1. H2O2 on O-precovered Ir(111) (9.7 O/nm²), 1.03 nm² cell: rev-vdW-DF2 (remark: the layer rearranges into a higher form than its reference, and a lower one may exist; the search may have missed a lower arrangement of the layer) minimum bond length from adsorbed-species oxygen to surface iridium 2.24 Å, d(O–H) in the adsorbate 0.99 Å, d_O–O of the adsorbed species 1.47 Å